Simulation summary

| Formula | Space group | Case | Theory | Remark | Surface formation energy [J/m^2] |
|---|---|---|---|---|---|
| VTa2C3 | P-3m1, No. 164 | (10-10)-oriented surface, 5.4 Å film | GGA-PBE | - | 3.25 |
| TiVO4 | I-4m2 | (100) surface, 7.5 Å film | GGA-PBE | - | 0.42 |
| In4CuAg | Cmme, No. 67 | (110)-oriented surface, 7.0 Å film | optB88-vdW | doubtful: it includes the strain energy of another functional's geometry | 0.53 |
| D022-Ga3Ti | - | (100)-oriented surface, 7.6 Å film | GGA-PBEsol | doubtful: it includes the strain energy of another functional's geometry | 1.71 |